Simulation summary

CoSi2 (cobalt silicide) [Fm-3m, #225], vanadium on the Si site / r2SCAN meta-GGA (remark: not checked against measurements) / formation energy relative to that of V's most stable site (extreme Co-rich limit, where a native defect costs no energy) 0.69 eV / formation energy relative to that of V's most stable site (extreme Si-rich limit, where a native defect costs no energy) 1.16 eV / formation energy relative to that of V's most stable site (chemical potentials midway between their two extremes) 0.92 eV